DFT results

Crystal, Symmetry, System, Functional, Remark, Magnetic moment [μB/atom], experiment
W₂TiVO₈, Immm, -1.2% (001) biaxial strain, DFT (PBE), not the ground state, 0.19, -
TiVO₄, I4̄m2, at 12 GPa, DFT (PBE), -, 0.16, -
copper manganese tin selenide, Fmm2, -, hybrid DFT (HSE06), -, 0.62, -
PbFe2SnO6, R3, -, PW91, -, 0.00, -
TiCoMoAl, F4̄3m, lattice parameters set to TiWMoAl values, DFT (PBEsol), -, 0.74, -
CrGe₂S₃, Immm, uniaxial [001] strain of +1.2%, DFT (PBEsol), -, 0.67, -
PdCoOTe, R3m, -, PBEsol+U, -, 0.67, -
MnNi₃, P4/mmm, uniaxial [001] strain of +1.6%, DFT (PBE), -, 0.00, "unstrained MnNi3 (Cu3Au type, Pm-3m): saturation moment per atom 1.1 μB (0 K, ordered)"
Mg2LaNi9, R-3m, -, DFT (PBEsol), doubtful, 0.16, -
MnZnF₄, Cmmm, -, PBE+U, -, 0.83, -
VTaO₄, Cmmm, -, PW91, -, 0.33, -
ReLi₂Cl₆, R3̄, -, optB86b-vdW, not the ground state, 0.33, -
AgPdCrF6, P-31c, -, PBE+U, -, 0.11, -
iron distannide, Fmmm, -, LDA (VWN), -, 0.00, -
VPtSe₂Te₂, P2/m, lattice parameters set to WPtSe₂Te₂ values, rev-vdW-DF2, -, 0.26, -
RhCo, P4/mmm, -, DFT (PBE), -, 1.13, -